DFT results

| Compound | System | Functional | Remark | Result |
|---|---|---|---|---|
| Hf-Ti-Al-La-O glass (cation ratio Hf:Ti:Al:La = 48:22:15:15) | - | r2SCAN with HSE06's shift | a learned potential made the glass | computed Tauc bandgap E_g 4.483 eV; index of refraction (n) for 633 nm light 2.090 |
| La₂O₃ glass | Au-for-La substitution, arithmetic mean over sites | HSE06 | this method failed its lab check; a learned potential made the glass | donor level (+1/0) above E_v 0.74 eV; donor level (+1/0) below E_c 4.01 eV; acceptor level (0/-1) above E_v 2.10 eV; acceptor level (0/-1) below E_c 2.65 eV; double acceptor level (-1/-2) above E_v 1.25 eV; double acceptor level (-1/-2) below E_c 3.49 eV |